Simulation summary

- α-Al2O3(0001) (hydroxylated, bridging OH: 15.3 nm⁻²), band of the O-C stretch of CH3 bonded to O (the lower in wavenumber of 2 such; 2 modes per cell) at the reacting site after the step O-H* + Hf(OMe)4 → O-Hf(OMe)3* + MeOH, simulation cell of 1.4 nm²: r2SCAN+rVV10 (remark: such values missed their lab check in r2SCAN+rVV10; the product may have lower forms) intensity-weighted band centre (harmonic) 1109 cm-1
- α-cristobalite SiO2(101) surface with 4.9 single silanol groups per nm², band of the O-H stretch of weakly hydrogen-bonded OH bonded to Si (2 modes per cell) at the reacting site after the step O-H* + SiPh(OMe)3 → O-SiPh(OMe)2* + MeOH, simulation cell of 1.6 nm²: GGA-PBEsol (remark: such values missed their lab check in r2SCAN+rVV10; the product may have lower forms) intensity-weighted band centre (harmonic) 3570 cm-1
- Si(001)-(2×1):H surface (termination intact outside the sites involved), band of the scissor of GeH2 bonded to two Si (one mode per cell) at the reacting site before the step Cl* + H* → HCl(g) (with one atom from each of two neighbouring top atoms that aren't dimerised (GeH-Cl and GeH-H); each site atom also has an outer H), simulation cell of 2.4 nm²: GGA-PBEsol harmonic wavenumber 794 cm-1
- (2×1)-reconstructed Ge(100) surface with each dimer atom capped by a single H, gain peak (mostly the antisymmetric N-C stretch of CH3 bonded to N) in the infrared difference spectrum (after less before, reacting groups only, field normal to the surface, 20 cm-1 line width) of the step Ge-H* + Hf(NMe2)4 → Ge-Hf(NMe2)3* + HNMe2, simulation cell of 1.3 nm²: r2SCAN+rVV10 (remark: the product may have lower forms) harmonic wavenumber 1181 cm-1
- β-phase Si3N4 (0001) surface with areal densities of 6.0 NH2/nm² and 6.0 NH/nm², band of the rock of SiH3 bonded to N (mixed with the skeletal bend at Si bonded to four N; the higher in wavenumber of 2 such; one mode per cell) at the reacting site after the step N-H* + SiH3(NiPr2) → N-SiH3* + HNiPr2, simulation cell of 1.5 nm²: r2SCAN+rVV10 (remark: such values missed their lab check in r2SCAN+rVV10; the product may have lower forms) harmonic wavenumber 805 cm-1
- beta-Ga2O3, P atom occupying a Ga lattice site, charge +2, at a 4-fold site of Ga, Cs symmetry, local vibrational mode: the highest of 4: RPBE at r2SCAN's lattice (remark: its lab check passed, but had no case like this) harmonic wavenumber 986 cm-1
- otherwise H-covered 3C-SiC(001)-2×1, band of the C-C stretch of CH bonded to C and Si (one mode per cell) at the reacting site after the step C2H2(g) → C2H2* (at the two atoms of one dimer (bare Si and bare Si)), simulation cell of 1.5 nm²: GGA-PBEsol (remark: the product may have lower forms) harmonic wavenumber 1456 cm-1
- monoclinic HfO2 (P21/c), interstitial H next to interstitial O, charge -1, C1 symmetry, local vibrational mode: the 2nd highest of 3, a bend or wag of H across its bond to O: PBEsol at r2SCAN's lattice harmonic wavenumber 989 cm-1